Calculated properties

Within DD-PBE0 on HSE06 geometries, Fe on Hf's site in monoclinic HfO2 [P21/c] (charge -2, spin 2, about C1 symmetry, nucleus: O with 3 Hf at 2.08 to 2.19 Å and 1 Fe at 2.31 Å, 2.31 Å from the atom with the most spin) is found to have an isotropic ¹⁷O hyperfine coupling a of -6.64 MHz, an axial ¹⁷O hyperfine coupling b (A∥ = a + 2b) of -1.71 MHz, a quadrupole coupling eQVzz/h of ¹⁷O of 0.46 MHz and a net spin on the atom (in its Voronoi cell) of 0.029 electrons.
The point defect Al_Ti in rutile titanium dioxide [P42/mnm] (charge 0, spin 1/2, about C1 symmetry, nucleus: O with 3 Ti at 1.90 to 2.02 Å, 2.77 Å from the atom with the most spin, mean of 2 alike) was studied in DD-PBE0 on HSE06 geometries, where its isotropic ¹⁷O hyperfine coupling a equals -4.34 MHz, its axial ¹⁷O hyperfine coupling b (A∥ = a + 2b) equals -4.90 MHz and its net spin on the atom (in its Voronoi cell) equals 0.028 electrons.
Within PBEsol on HSE06 geometries, the point defect B_i in α-quartz silica [P3221] (charge +2, spin 1/2, about C1 symmetry, nucleus: O with 1 B at 1.52 Å and 2 Si at 1.70 to 1.75 Å, 1.52 Å from the atom with the most spin) (remark: this charge is never the stable one) is found to have an isotropic ¹⁷O hyperfine coupling a of -45.9 MHz, an axial ¹⁷O hyperfine coupling b (A∥ = a + 2b) of -7.74 MHz, a quadrupole coupling eQVzz/h of ¹⁷O of 6.18 MHz and a net spin on the atom (in its Voronoi cell) of 0.054 electrons.
The point defect v_Ga in monoclinic gallium oxide (charge +2, spin 3/2, on the Ga site with 4 O at a mean 1.84 Å, about C1 symmetry, nucleus: O with 3 Ga at 1.87 to 2.01 Å, 4.83 Å from the atom with the most spin, mean of 2 alike) was studied in DD-PBE0 on HSE06 geometries (remark: a lower, rearranged state exists; the state is in doubt; the ground state is unsure), where its isotropic ¹⁷O hyperfine coupling a equals -15.9 MHz, its axial ¹⁷O hyperfine coupling b (A∥ = a + 2b) equals -26.9 MHz, its quadrupole coupling eQVzz/h of ¹⁷O equals -5.86 MHz and its net spin on the atom (in its Voronoi cell) equals 0.495 electrons.